First-principles data

## Na2VCoH6 (space group Fm-3m)
r²SCAN+rVV10 results
formation energy: -0.2 eV/atom

## triclinic ordered Hf4.5Zr2.5GeO16 (space group P1, no. 1)
HSE results
formation energy: -3.4 eV/atom

## monoclinic Ti2Tb2O7 (space group C2/m, no. 12)
B3LYP results
formation energy: -3.7 eV/atom

## AuBe12 (space group I4/mmm)
r²SCAN results
formation energy: 0.1 eV/atom

## tetragonal AlZn2CuTe4 (space group I-42m, no. 121)
BEEF-vdW results
formation energy: -0.4 eV/atom

## rhombohedral TaZr3N4 (space group R-3m, no. 166)
r²SCAN results
formation energy: -1.7 eV/atom

## trigonal Mo3Ge2 (space group P321, no. 150)
r²SCAN results
formation energy: 0.0 eV/atom

## monoclinic ordered Cd0.5Zn0.5GeAsP (space group C2, no. 5)
r²SCAN+rVV10 results
formation energy: -0.2 eV/atom

## tetragonal CdGeBi2 (space group I-42d, no. 122)
r²SCAN results
formation energy: 0.1 eV/atom

## monoclinic MoY2O5 (space group C2/m, no. 12)
r²SCAN results
formation energy: -3.2 eV/atom

## monoclinic Ti2BaO4 (space group Cm, no. 8)
r²SCAN+U results
formation energy: -3.2 eV/atom

## monoclinic Au2AgTiP5 (space group C2/m, no. 12)
r²SCAN+rVV10 results
formation energy: -0.2 eV/atom

## tetragonal MoScAgO5 (space group P-4, no. 81)
r²SCAN results
formation energy: -2.3 eV/atom

## InTiIrO5 (space group P-1)
r²SCAN+U results
formation energy: -2.0 eV/atom

## monoclinic Bi2Ag3Cs3 (space group C2/m, no. 12)
r²SCAN results
formation energy: -0.3 eV/atom

## NiPd4Au6 (space group C2/m)
OFR2 results
formation energy: 0.0 eV/atom

## orthorhombic IrCuO3 (space group Cmmm, no. 65)
r²SCAN results
formation energy: -0.7 eV/atom

## Sr3O2(SO4) (space group P-1)
r²SCAN results
formation energy: -2.6 eV/atom

## rhombohedral Al2MgO4 (space group R-3m, no. 166)
r²SCAN results
formation energy: -3.1 eV/atom
observed: Al2MgO4 (spinel, Fd-3m): formation enthalpy = -2300.3 kJ/mol, or -3.4059 eV/atom (298 K, assessed for consistency with phase equilibria)

## Li7Sc8Cu8BeGa6Al (space group R3m)
GGA-PBEsol results
formation energy: -0.4 eV/atom

## Cu2RuTe3 (space group Pm)
r²SCAN+rVV10 results
formation energy: -0.2 eV/atom

## triclinic Li2C2O4·10H2O (space group P-1, no. 2)
r²SCAN+rVV10 results
formation energy: -1.2 eV/atom

## hexagonal Au3YS3 (space group P63/mmc, no. 194)
r²SCAN+rVV10 results
formation energy: -0.7 eV/atom

## Li27Mg6Mn5N22 (space group P1)
r²SCANh results
formation energy: -0.6 eV/atom